First-principles data

With revPBE0, we obtain for In2AlPAs2 [P3m1] (under 3 GPa) a calculated VBM–CBM gap of 2.11 eV.

With r²SCAN, we obtain for KTe3 [C2/m] a calculated VBM–CBM gap of 0.00 eV.